Relaxed structures from a DFT study of Cu on In's site at the In core of the 30° Shockley partial in InP (F-43m)

They can include metastable forms and reference structures, such as a clean host or a free molecule. Learned potentials proposed many of the starting structures, and made any amorphous part.

The defect in the dipole's cell (CuIn287P288, charge -2), relaxed in r2SCAN:
576
Lattice="22.3452 -20.4671 0.9988 21.172 20.4671 -0.9253 0 0 16.707" pbc="T T T"
P 13.005 9.79 -0.403
P 27.519 9.769 -0.251
In 15.433 10.631 -0.274
In 29.922 10.616 -0.321
P 15.462 13.197 -0.251
P 17.898 6.388 -0.223
P 25.154 6.374 -0.185
In 20.318 7.225 -0.186
In 27.568 7.212 -0.23
P 20.287 9.782 -0.206
In 22.702 10.625 -0.199
P 22.7 13.183 -0.164
In 17.888 14.043 -0.173
In 25.108 14.031 -0.198
P 22.826 2.971 -0.096
In 17.972 3.834 -0.147
In 25.237 3.819 -0.109
P 17.956 16.605 -0.078
P 25.129 16.587 -0.116
In 20.383 17.47 -0.058
In 15.858 0.439 0.041
In 22.955 0.419 0.042
P 13.52 -0.484 0.144
In 20.707 -2.981 0.176
In 28.006 -2.979 0.246
In 13.548 -3.038 0.296
P 30.525 -7.226 0.394
P 32.964 -3.742 0.373
In 11.177 -6.572 0.487
In 32.944 -6.33 0.488
P 11.225 -4.055 0.496
P 8.742 -7.302 0.625
In 6.348 -3.01 0.739
In 35.408 -2.979 0.815
P 6.388 -0.447 0.874
In 4.055 0.467 0.991
P 42.94 -0.437 1.102
P 35.689 -0.427 1.198
In 40.547 0.435 1.17
P 4.4 3.002 1.241
In 6.857 3.829 1.305
P 6.919 6.388 1.419
In 35.875 3.912 1.489
P 9.971 -0.641 1.642
In 33.54 0.81 1.561
P 35.963 6.457 1.563
In 9.36 7.204 1.619
P 11.891 2.92 1.721
P 31.141 9.791 1.746
In 11.793 10.668 1.668
In 14.303 3.821 1.85
P 14.245 6.381 1.767
P 28.781 6.383 1.842
In 31.201 7.226 1.801
P 16.653 9.788 1.825
In 26.32 10.62 1.845
P 33.463 3.252 1.882
P 21.531 6.377 1.909
In 16.669 7.227 1.855
In 23.946 7.22 1.903
P 23.908 9.777 1.886
In 19.075 10.63 1.881
P 19.092 13.191 1.915
P 26.307 13.178 1.876
In 21.508 14.041 1.934
P 19.191 2.976 1.962
P 26.457 2.979 1.978
In 21.604 3.822 1.979
In 28.878 3.823 1.974
P 21.565 16.601 2.024
In 23.978 17.466 1.999
P 24.197 -0.436 2.127
P 31.409 -0.398 2.098
In 12.243 0.409 2.147
In 19.352 0.427 2.141
In 26.596 0.433 2.112
In 21.931 -16.615 2.244
P 16.952 -0.429 2.189
P 19.52 -17.475 2.291
P 22.003 -14.057 2.332
In 24.42 -13.207 2.339
In 21.997 -6.388 2.342
P 21.937 -3.833 2.268
In 17.103 -2.982 2.302
In 24.35 -2.986 2.28
In 17.189 -13.188 2.392
P 17.202 -10.634 2.424
P 24.447 -10.646 2.371
In 19.607 -9.79 2.374
In 26.868 -9.8 2.418
P 19.586 -7.234 2.358
P 26.865 -7.236 2.388
In 14.752 -6.41 2.449
P 14.711 -3.853 2.409
P 29.257 -3.815 2.366
In 31.682 -2.942 2.419
In 29.288 -6.381 2.464
In 9.963 -3.105 2.482
P 31.724 -10.685 2.563
In 12.37 -9.828 2.576
P 12.358 -7.275 2.61
P 34.158 -7.219 2.604
In 7.538 -6.445 2.718
In 36.591 -6.398 2.825
P 7.559 -3.892 2.777
In 7.822 0.425 2.807
P 36.638 -3.828 2.912
In 39.084 -2.997 3.007
P 2.966 -0.44 3.099
P 39.284 -0.437 3.225
In 0.58 0.438 3.155
In 36.921 0.501 3.31
P 8.131 2.927 3.377
P 37.076 3.037 3.561
P 10.584 6.308 3.729
In 34.679 7.225 3.663
In 10.591 3.721 3.751
Cu 32.34 3.934 3.788
P 32.369 6.22 3.791
In 13.001 7.21 3.838
P 13.006 9.787 3.775
In 29.939 10.644 3.833
In 27.574 7.226 3.927
P 27.531 9.787 3.922
In 15.43 10.639 3.903
P 15.452 13.207 3.924
P 15.53 2.97 3.976
P 30.225 3.095 3.987
In 17.957 3.816 4.034
In 25.229 3.821 4.05
P 17.891 6.375 3.956
P 25.16 6.379 3.987
In 20.312 7.22 3.992
P 20.289 9.78 3.971
In 22.706 10.629 3.977
P 22.716 13.19 4.011
In 17.88 14.045 4.002
In 25.128 14.046 3.978
In 30.15 0.584 4.139
P 22.823 2.972 4.074
P 17.936 16.607 4.094
P 25.19 16.609 4.059
In 20.361 17.465 4.117
P 20.588 -0.438 4.215
P 27.806 -0.429 4.217
In 15.661 0.423 4.24
In 22.981 0.422 4.2
P 23.123 -17.472 4.33
In 25.547 -16.613 4.336
In 18.313 -16.605 4.386
P 25.625 -14.055 4.432
In 20.794 -13.201 4.425
P 23.214 -7.236 4.437
In 18.373 -6.399 4.45
P 18.32 -3.844 4.382
P 25.583 -3.833 4.384
In 20.721 -2.989 4.35
In 28.004 -2.973 4.43
P 13.223 -0.439 4.37
P 18.386 -14.049 4.469
In 28.052 -13.212 4.499
P 20.814 -10.642 4.46
P 28.087 -10.648 4.517
In 15.984 -9.815 4.524
In 23.228 -9.794 4.456
P 15.974 -7.258 4.518
In 25.633 -6.391 4.465
In 13.478 -2.988 4.475
P 13.593 -10.685 4.621
In 30.515 -9.801 4.632
P 30.524 -7.225 4.574
P 32.966 -3.75 4.567
In 11.115 -6.363 4.671
In 32.945 -6.337 4.669
P 11.06 -3.771 4.69
P 8.736 -7.267 4.796
In 6.435 -3.005 4.908
In 35.408 -2.967 5.001
P 6.732 -0.444 5
In 4.289 0.426 5.135
P 42.855 -0.44 5.275
In 40.467 0.442 5.339
P 35.657 -0.41 5.367
P 4.439 2.982 5.408
In 6.881 3.814 5.461
P 6.931 6.378 5.583
P 33.436 3.256 5.695
In 35.872 3.916 5.676
P 35.962 6.46 5.73
In 9.364 7.204 5.787
In 31.198 7.228 5.801
In 11.794 10.668 5.844
In 33.527 0.812 5.913
P 11.844 2.882 5.927
P 14.232 6.359 5.949
P 31.138 9.793 5.898
In 14.275 3.791 6.041
In 28.85 3.827 5.985
P 28.78 6.39 6.005
In 16.659 7.216 6.03
P 16.65 9.781 5.997
In 26.319 10.614 6.016
P 19.197 2.975 6.135
P 26.439 2.978 6.139
P 21.533 6.376 6.085
In 23.947 7.216 6.073
P 23.908 9.774 6.062
In 19.073 10.627 6.055
P 19.093 13.189 6.085
P 26.302 13.17 6.058
In 21.51 14.042 6.103
In 21.609 3.82 6.154
P 21.57 16.603 6.185
In 23.983 17.476 6.155
P 16.972 -0.438 6.286
P 24.165 -0.442 6.307
P 31.378 -0.414 6.251
In 19.366 0.425 6.277
In 26.554 0.431 6.271
In 21.914 -16.612 6.421
P 19.5 -17.473 6.462
P 21.995 -14.055 6.508
In 24.411 -13.2 6.517
P 24.443 -10.642 6.547
P 19.583 -7.236 6.542
In 21.994 -6.392 6.522
P 14.711 -3.861 6.535
P 21.931 -3.837 6.452
P 29.252 -3.818 6.547
In 17.102 -2.99 6.457
In 24.343 -2.991 6.456
In 17.188 -13.187 6.569
P 17.2 -10.634 6.609
In 19.606 -9.792 6.554
In 26.866 -9.799 6.598
P 26.862 -7.237 6.565
In 14.756 -6.417 6.603
In 29.285 -6.383 6.645
In 31.679 -2.95 6.614
In 12.101 0.396 6.566
P 31.726 -10.685 6.737
In 12.368 -9.834 6.691
P 12.36 -7.282 6.697
P 34.158 -7.221 6.785
In 7.533 -6.46 6.906
In 9.928 -3.102 6.918
In 36.587 -6.388 7.005
P 7.53 -3.912 6.998
P 36.629 -3.818 7.101
In 39.078 -2.995 7.188
P 2.988 -0.427 7.184
In 7.681 0.445 7.231
In 0.591 0.437 7.263
P 39.259 -0.436 7.416
In 36.875 0.472 7.527
P 8.088 2.964 7.578
P 9.931 -0.632 7.747
P 37.069 3.018 7.734
In 34.751 7.285 7.832
In 10.562 3.741 7.943
In 32.366 3.926 7.91
P 10.574 6.323 7.908
P 32.343 6.473 7.951
In 12.997 7.214 8.014
P 13.005 9.79 7.952
In 29.924 10.614 7.993
P 29.996 3.016 8.134
P 17.899 6.387 8.13
In 27.568 7.212 8.091
P 20.288 9.782 8.147
P 27.52 9.77 8.099
In 15.432 10.637 8.075
P 15.46 13.204 8.092
P 15.562 2.973 8.15
In 17.974 3.833 8.207
In 25.234 3.818 8.224
P 25.155 6.373 8.164
In 20.319 7.225 8.167
In 22.703 10.624 8.152
P 22.7 13.183 8.188
In 17.888 14.044 8.174
In 25.108 14.031 8.154
P 25.129 16.587 8.237
In 30.116 0.481 8.292
P 22.824 2.969 8.254
P 17.957 16.605 8.26
In 20.383 17.471 8.288
P 20.547 -0.431 8.399
P 27.75 -0.441 8.37
In 15.861 0.439 8.395
In 22.953 0.417 8.385
P 23.128 -17.475 8.492
In 25.553 -16.617 8.494
In 20.705 -2.983 8.527
P 13.523 -0.484 8.498
In 18.304 -16.612 8.563
P 18.384 -14.055 8.645
P 25.627 -14.059 8.597
In 20.791 -13.206 8.605
P 20.814 -10.647 8.637
In 23.227 -9.8 8.635
P 23.212 -7.243 8.614
In 18.363 -6.389 8.627
In 25.629 -6.398 8.642
P 18.299 -3.832 8.561
P 25.571 -3.842 8.56
In 13.549 -3.038 8.649
In 27.987 -2.982 8.606
In 28.058 -13.225 8.666
P 28.088 -10.658 8.691
In 15.98 -9.795 8.701
P 15.956 -7.238 8.698
P 32.975 -3.751 8.75
P 13.572 -10.624 8.796
In 30.515 -9.806 8.808
P 30.525 -7.231 8.751
In 11.177 -6.573 8.836
In 32.945 -6.334 8.849
P 11.226 -4.056 8.85
P 8.743 -7.304 8.97
In 6.349 -3.011 9.092
In 35.413 -2.92 9.194
P 6.388 -0.447 9.225
In 4.055 0.467 9.34
P 42.929 -0.434 9.434
In 40.531 0.433 9.488
P 35.591 -0.379 9.579
P 4.401 3.001 9.593
In 6.857 3.829 9.659
P 6.919 6.388 9.773
In 35.908 3.892 9.859
P 35.963 6.441 9.905
P 9.971 -0.641 9.995
P 33.501 3.139 10.028
In 9.36 7.203 9.973
In 11.794 10.668 10.024
P 11.892 2.92 10.075
P 14.246 6.381 10.121
In 31.151 7.285 10.053
P 31.132 9.831 10.086
In 14.304 3.821 10.204
P 28.766 6.389 10.19
In 16.67 7.228 10.207
P 16.654 9.789 10.174
P 23.91 9.777 10.239
In 19.076 10.631 10.233
In 26.321 10.62 10.193
P 26.308 13.178 10.229
P 19.195 2.976 10.316
P 26.435 2.973 10.327
In 21.609 3.821 10.333
In 28.836 3.831 10.253
P 21.533 6.377 10.263
In 23.948 7.219 10.252
P 19.091 13.192 10.265
In 21.508 14.043 10.285
In 23.976 17.467 10.35
P 31.254 -0.449 10.374
P 21.563 16.603 10.372
P 16.958 -0.427 10.544
P 24.173 -0.442 10.481
In 12.244 0.409 10.5
In 19.359 0.427 10.496
In 26.568 0.422 10.458
P 19.511 -17.478 10.631
In 21.922 -16.619 10.592
P 21.928 -3.838 10.621
In 24.34 -2.992 10.632
P 21.999 -14.062 10.683
In 17.192 -13.192 10.745
In 24.416 -13.213 10.692
P 24.441 -10.653 10.725
In 19.606 -9.794 10.727
P 19.582 -7.238 10.712
P 26.853 -7.25 10.742
In 21.992 -6.393 10.695
P 29.226 -3.84 10.721
In 17.105 -2.981 10.655
In 33.495 0.681 10.683
P 17.199 -10.638 10.777
In 26.863 -9.81 10.771
In 14.753 -6.406 10.8
In 29.274 -6.399 10.82
P 14.713 -3.85 10.762
In 9.963 -3.106 10.834
In 31.642 -2.95 10.766
P 31.725 -10.686 10.917
In 12.375 -9.82 10.917
P 12.358 -7.269 10.963
P 34.162 -7.221 10.962
In 7.54 -6.449 11.065
P 7.56 -3.895 11.13
In 36.595 -6.398 11.174
In 7.819 0.424 11.16
P 36.656 -3.835 11.258
In 39.103 -3.006 11.358
P 2.963 -0.439 11.446
In 0.574 0.437 11.493
P 39.355 -0.455 11.567
In 36.968 0.392 11.653
P 8.13 2.925 11.731
P 37.089 2.967 11.907
In 34.773 7.27 12.015
In 10.591 3.72 12.104
P 10.583 6.307 12.083
P 13.006 9.785 12.13
In 32.384 3.992 12.171
P 32.345 6.518 12.153
In 13 7.209 12.192
In 29.931 10.651 12.189
P 15.532 2.97 12.33
P 30.04 2.975 12.339
P 17.892 6.376 12.308
P 25.159 6.379 12.343
In 20.313 7.222 12.345
In 27.566 7.232 12.283
P 20.289 9.782 12.324
P 27.528 9.789 12.277
In 15.431 10.634 12.254
In 22.705 10.63 12.33
P 15.456 13.199 12.272
In 25.127 14.047 12.332
P 22.828 2.972 12.432
In 17.959 3.817 12.388
In 25.233 3.823 12.412
P 22.715 13.192 12.364
In 17.882 14.039 12.357
P 25.187 16.61 12.412
In 30.13 0.403 12.511
P 17.944 16.599 12.451
In 20.366 17.463 12.471
P 20.593 -0.435 12.575
P 27.743 -0.448 12.579
In 15.664 0.424 12.593
In 22.988 0.421 12.567
P 23.119 -17.473 12.678
In 18.308 -16.622 12.734
In 25.544 -16.615 12.687
P 18.322 -3.84 12.737
P 25.563 -3.846 12.739
In 20.722 -2.987 12.706
P 13.225 -0.438 12.723
P 18.385 -14.061 12.82
P 25.624 -14.057 12.784
In 20.792 -13.208 12.778
P 20.81 -10.648 12.814
In 23.224 -9.801 12.81
P 23.207 -7.243 12.791
In 18.378 -6.394 12.804
In 25.625 -6.402 12.819
In 13.479 -2.987 12.829
In 27.98 -2.991 12.784
In 28.052 -13.212 12.853
P 28.088 -10.648 12.871
In 16 -9.8 12.878
P 15.977 -7.248 12.873
P 30.53 -7.223 12.925
P 32.986 -3.727 12.905
P 13.602 -10.654 12.974
In 30.517 -9.798 12.985
In 11.115 -6.361 13.024
In 32.949 -6.314 13.018
P 11.06 -3.769 13.044
P 8.735 -7.262 13.151
In 6.434 -3.007 13.261
In 35.453 -2.969 13.356
P 6.727 -0.446 13.353
In 4.282 0.425 13.486
In 33.599 0.676 13.492
P 42.882 -0.444 13.629
In 40.5 0.437 13.692
P 35.843 -0.466 13.793
P 4.436 2.981 13.76
In 6.879 3.813 13.814
P 6.93 6.377 13.937
In 35.949 3.904 14.019
P 35.977 6.45 14.092
In 9.364 7.204 14.14
P 33.565 3.116 14.243
In 11.793 10.671 14.196
P 11.843 2.882 14.28
P 14.232 6.358 14.302
In 31.15 7.288 14.273
P 31.131 9.833 14.271
In 14.274 3.791 14.394
In 28.838 3.832 14.421
P 21.533 6.377 14.439
P 28.765 6.389 14.369
In 16.659 7.216 14.384
In 23.947 7.218 14.432
P 16.65 9.78 14.351
P 23.907 9.775 14.416
In 19.073 10.626 14.41
In 26.318 10.616 14.376
P 19.093 13.188 14.442
P 26.301 13.171 14.412
P 19.199 2.977 14.489
P 26.438 2.974 14.508
In 21.611 3.822 14.511
In 21.509 14.043 14.458
P 21.569 16.603 14.543
In 23.981 17.476 14.51
P 16.973 -0.436 14.642
P 31.491 -0.365 14.594
In 19.368 0.427 14.634
P 24.177 -0.44 14.679
In 26.571 0.424 14.663
P 19.504 -17.475 14.814
In 21.915 -16.613 14.773
P 21.931 -3.836 14.809
In 17.103 -2.988 14.812
In 24.343 -2.991 14.815
P 21.997 -14.056 14.861
In 17.205 -13.186 14.923
In 24.412 -13.2 14.87
P 24.444 -10.641 14.901
In 19.61 -9.791 14.909
P 19.584 -7.235 14.897
P 26.866 -7.235 14.917
In 21.995 -6.391 14.877
P 14.711 -3.858 14.89
P 29.26 -3.813 14.89
In 31.677 -2.898 14.927
In 12.098 0.395 14.918
P 17.204 -10.633 14.964
In 26.867 -9.797 14.95
In 14.758 -6.412 14.959
In 29.289 -6.377 14.992
P 31.726 -10.685 15.091
In 12.375 -9.826 15.058
P 12.36 -7.276 15.052
P 34.158 -7.218 15.133
In 7.533 -6.462 15.265
In 9.927 -3.101 15.271
In 36.595 -6.412 15.36
P 7.529 -3.913 15.353
P 36.654 -3.851 15.453
In 39.093 -2.999 15.547
P 2.99 -0.427 15.542
In 0.594 0.437 15.628
In 7.678 0.444 15.584
P 39.343 -0.448 15.79
In 36.978 0.473 15.873
P 8.086 2.964 15.931
P 9.928 -0.632 16.101
P 37.096 3.017 16.104
In 34.759 7.286 16.198
In 10.561 3.741 16.296
P 10.573 6.322 16.261
P 32.357 6.463 16.339
In 32.403 3.913 16.382
In 12.996 7.214 16.367
P 15.56 2.973 16.503
P 30.024 3.017 16.528
In 30.207 0.479 16.644
P 27.825 -0.43 16.747
P 23.127 -17.474 16.847
In 25.553 -16.616 16.848
P 20.549 -0.429 16.757
In 18.326 -16.609 16.925
P 18.3 -3.831 16.915
P 25.586 -3.833 16.915
P 18.392 -14.052 17.003
P 25.628 -14.058 16.95
In 20.798 -13.202 16.959
In 28.058 -13.223 17.02
P 28.089 -10.655 17.045
P 20.819 -10.643 16.992
In 23.232 -9.795 16.989
P 23.219 -7.237 16.968
In 18.364 -6.388 16.982
In 25.637 -6.391 16.995
In 15.982 -9.793 17.057
P 15.958 -7.237 17.053
P 13.574 -10.623 17.154
In 30.515 -9.803 17.161
